amorphous In-Ga-Zn oxide (In:Ga:Zn = 2:3:1), O atom (of a hydroxyl; neighbours Ga at 1.88 Å (which has 4 O), In at 2.15 Å (6 O); H at 0.975 Å; 0.98 Å from the defect) at interstitial H (charge +1; as a hydroxyl; nearest metals Ga at 2.4 Å, Ga at 2.6 Å, In at 2.7 Å, Ga at 2.8 Å and Ga at 3.0 Å), 1 eV broadening, energy scale calibrated to ZnO's measured peak
functional: r2SCAN with half a core hole
remark: not checked against measurements; a learned potential made the glass
O K-edge σ$_{abs}$ at peak 1 of 2: 1.06 Mb
X-ray absorption cross-section σ at the 2nd of 2 O K-edge peaks: 1.61 Mb

AlN (10$\bar{1}$0) surface, NH$_2$:Al = 1:1 and H:N = 1:1 in the top layer, NH$_2$ on Al and H on N, reaction N-H* + N-Ta(NH2)4* → (N)2Ta(NH2)3* + NH3 (condensation; following N-H* + TaCl5 → N-TaCl4* + HCl and then N-TaCl4* + NH3 → N-TaCl3(NH2)* + HCl and then N-TaCl3(NH2)* + NH3 → N-TaCl2(NH2)2* + HCl and then N-TaCl2(NH2)2* + NH3 → N-TaCl(NH2)3* + HCl and then N-TaCl(NH2)3* + NH3 → N-Ta(NH2)4* + HCl; the grafted Ta is bonded to one N of the surface), 0.93 nm² surface cell
functional: r2SCAN+rVV10
remark: not checked against measurements; a surface group had already gained or lost an atom, unlike in the equation; the initial surface has a lower form; the starting fragment isn't quite the equation's
reaction energy including product desorption: 1.05 eV
overall reaction energy to separated products, best site found: 0.16 eV
reaction energy ΔE before by-product desorption, products adsorbed: 0.00 eV

polar orthorhombic (Pca21) Hf0.5Zr0.5O2 with Al on 6.25% of the cation sites and H on 3.12% of the anion sites, stress-free, one quasi-random Hf15Zr15Al2O62H2 cell, uniform polarization reversal with oxygen crossing the cation planes, through Pbcm
functional: HSE06 on r2SCAN+rVV10 geometries
calculated band gap (at the transition state): 5.52 eV

Zr-O bond breaking by acid hydrolysis (H$_3$O⁺, aqueous) in the ZrF$_3$-OZr(OH)$_3$ cluster model of ZrO$_2$, 3 more waters included explicitly, 1 mol dm⁻³ etchant, proceeds by hydrolysis
functional: ωB97M-V/SMD//B3LYP-D4
remark: this method missed its lab check; the metal has fewer neighbors than in many solids, so may react far more easily than its film; the metal may hold too few waters; ωB97M-V's barriers on metals are below measured ones; forms with a further bridge, which can be much lower, were left out
free energy of activation ΔG$_{act}$ (25 °C, max. rise from reactants or any prior minimum): 59.5 kJ mol⁻¹
per-bond log10 TST rate (rate in s⁻¹) for 1 M etchant at T = 25 °C: 2.4

wurtzite BeO, H interstitial, net spin moment: 0 μB for charge +1, 1 μB for charge 0, metastable defect configuration for charge 0
functional: HISS
remark: one charge is never the lowest (negative U); such values missed their lab check
vertical optical transition energy for electron ionization at q = 0: 6.98 eV
vertical PL energy, valence band hole captured by the defect at q = 0: 3.86 eV
vertical photoionization energy for hole emission from charge state +1: 10.81 eV

gas-phase dissociative electron attachment e⁻ + AsH2(hmds) → AsH(hmds) + H⁻, hmds: bis(trimethylsilyl)amido
functional: r2SCAN-D4//ωB97X-D3(BJ)
remark: not checked against measurements
thermodynamic threshold energy at 0 K: 2.06 eV

initially unpassivated niobium (110) surface with fluorine adsorbed to an areal density of 6.5 atoms/nm², removal of one surface atom as NbF5(g), 0.92 nm² surface cell
functional: rev-vdW-DF2//r2SCAN+rVV10
remark: not checked against measurements; an upper bound
minimum removal energy over the sites sampled, any ligands coming from the surface: 7.10 eV

Sn on Ga's site with added F near the interface of amorphous HfO2 on amorphous InGaZnO4, 6.2 Å into the amorphous InGaZnO4 from interface 1
functional: HSE06
remark: one site in one model; not checked against measurements
binding energy (positive if bound) relative to interstitial F 5.0 Å into the amorphous InGaZnO$_4$, Fermi level at the VBM of amorphous InGaZnO$_4$: 0.12 eV
E$_{bind}$ (> 0 if bound) relative to interstitial F 5.0 Å into amorphous InGaZnO$_4$, E$_F$ at mid-gap (a-InGaZnO$_4$): 0.12 eV
E$_B$, positive when bound, relative to interstitial F 5.0 Å deep in amorphous InGaZnO$_4$, E$_F$ = E$_{CBM}$ of amorphous InGaZnO$_4$: 0.12 eV

Ge(111), with one H on each top Ge atom, etch step (*Ge)GeH2(OH) + HF(g) → *GeH + GeH2F(OH)(g) (HF breaking the last Ge-Ge back bond), 1.25 nm² cell
functional: HSE06-D3(BJ)//r2SCAN+rVV10 with a CCSD(T) cluster correction
remark: r2SCAN+rVV10 missed its lab check on barriers
E$_{act}$ (adsorbed reactants → TS): 2.33 eV
energy of the transition state with respect to the infinitely separated reactants: 1.88 eV
reverse barrier from the adsorbed products: 2.10 eV

Ga_Si defect near the interface of SiO$_2$ with the polar faces of Al$_{0.25}$Ga$_{0.75}$N, N-face (000$\bar{1}$) Al$_{0.25}$Ga$_{0.75}$N/a-SiO$_2$ interface 2, site 5.8 Å into the SiO$_2$, bonded to 4 O
functional: TASK
remark: one site in one model; one charge is only metastable; includes a wider rearrangement of the stack; involves a charge at which the stack's own anions bond to each other; the same calculation in HSE06 missed its lab check
+1/0 trap level above the Al$_{0.25}$Ga$_{0.75}$N valence band edge: -0.02 eV

α-quartz SiO$_2$, Si-site Hg, charge -1, spin 1/2, about C2 symmetry, nucleus: Si with 4 O at 1.59 to 1.63 Å, 3.21 Å from the atom with the most spin, mean of 2 alike
functional: DD-PBE0 on HSE06 geometries
Voronoi spin population of the atom: 0.000 electrons

MoSi$_2$ (I4/mmm), P at a vacancy trap on the Si sublattice
functional: r2SCAN
remark: not checked against measurements
common logarithm of the vacancy content per matrix atom that puts half of the P in P–vacancy complexes at 100 °C: -105.4
common logarithm of the vacancy content per matrix atom that puts half of the P in P–vacancy complexes at 400 °C: -58.3
common logarithm of the vacancy content per matrix atom that puts half of the P in P–vacancy complexes at 800 °C: -36.5

hydroxylated monoclinic HfO2(001), with 7.6 bridging OH per nm², surface O atom (bonded to 2 Hf, and to Mo of the adsorbate; 0.1 Å below the adsorbate-free surface's top heavy atom; O-Hf 2.16 to 2.19 Å, O-adsorbate Mo 1.92 Å) beside the adsorbed product of the step O-H* + O-MoO2Cl* → (O)2MoO2* + HCl (earlier: MoO2Cl2 binds at O-H and loses Cl as HCl), coverage 0.95 per nm²
functional: r2SCAN on r2SCAN+rVV10 geometries
remark: the product may have lower forms
ground-state q$_{Bader}$(O): -1.22 e
Bader charge of O with the core hole (hole charge included): -0.76 e

non-crystalline In-Ga oxide of metal composition In:Ga = 1:2, Ga atom (bonded to 4 O at 1.81 to 1.89 Å), defect-free, melt-quenched sample 4
functional: HSE06 on r2SCAN geometries
remark: such values missed their lab check; a learned potential made the glass
⁷¹Ga C_Q: -12.7 MHz

6-layer stack of BN in Ab Ca Ab Bc Ab Bc stacking, stacking sequence read from the bottom up, capital letters denote anions
functional: r2SCAN+rVV10
interlayer distance between the facing atomic planes of layers 1 and 2 from the bottom: 3.274 Å
interlayer distance between the facing atomic planes of layers 2 and 3 from the bottom: 3.260 Å
interlayer distance between the facing atomic planes of layers 3 and 4 from the bottom: 3.260 Å
interlayer distance between the facing atomic planes of layers 4 and 5 from the bottom: 3.260 Å
interlayer distance between the facing atomic planes of layers 5 and 6 from the bottom: 3.274 Å

diamond cubic Si, Pt–As defect pair (Pt$_{\mathrm{Si}}$–As$_{\mathrm{Si}}$), M$_{tot}$ = 1 μ_B at q = 0, M$_{tot}$ = 2 μ_B at q = -1
functional: r2SCAN + one-dimensional multiphonon theory with HSE06 coupling
remark: the spin is unsure; one charge would lose its carrier to a band; such values missed their lab check badly, and real capture can be far faster
electron capture cross section by direct multiphonon emission at 300 K for the defect in charge state 0: 1.2e-16 cm²